First-principles data

According to vdW-DF-C09, Mg2TiAu3(110) [P4/mmm, No. 123] (thickness t = 8.9 Å) (remark: doubtful: it includes the strain energy of another functional's geometry) has a surface energy of 1.52 J/m².
At the v2-sregTM level, Mn substituting for Cu in Mg4AuCu [I422] (1 in 4) (remark: doubtful) shows a net spin moment of the cell of 3.334 μB.